Formula & Space group & Case & Theory & Lattice strain perpendicular to the (0001) planes [%] \\
\hline
HfMoS$_{3}$Te & P3m1 & +2% biaxial strain in the (0001) plane & rev-vdW-DF2 & -0.941 \\
CsHgAs$_{3}$O$_{6}$ & R3 & +2% biaxial strain in the (0001) plane & DFT-r2SCAN & -0.724 \\
Zr4Al3 & P6/mmm & -2.4% biaxial strain in the (0001) plane & DFT-r2SCAN & 1.508 \\
ordered Sn$_{1.5}$Ge$_{1.5}$N$_{4}$ & P$\bar{6}$ & +2% biaxial strain in the (0001) plane & DFT-PBE & -0.665 \\
Zr$_{3}$N & R$\bar{3}$c & -0.75% biaxial strain in the (0001) plane & DFT-PBEsol & 0.628 \\
δ-tungsten monocarbide & - & -1% biaxial strain in the (0001) plane & DFT-PBE & 0.367 \\
Bi2Te2S & R-3m & +1.2% biaxial strain in the (0001) plane & PBE+D3(BJ) & -1.426 \\
Ga2NAs & P3m1 & +2.4% biaxial strain in the (0001) plane & DFT-PBEsol & -1.144 \\
ordered Hf$_{0.6}$Ti$_{0.4}$N & R$\bar{3}$m & -2.4% biaxial strain in the (0001) plane & DFT-PBE & 1.912 \\
SnSi$_{5}$C$_{6}$ & P3m1 & -3% biaxial strain in the (0001) plane & DFT-PBE & 0.714 \\
Nd2AlGaO6 & R-3 & -1.5% biaxial strain in the (0001) plane & DFT-PBEsol & 0.998 \\
Co$_{2}$Ni$_{2}$Cu$_{4}$Al$_{7}$ & P3m1 & -3.6% biaxial strain in the (0001) plane & DFT-PBE & 2.251 \\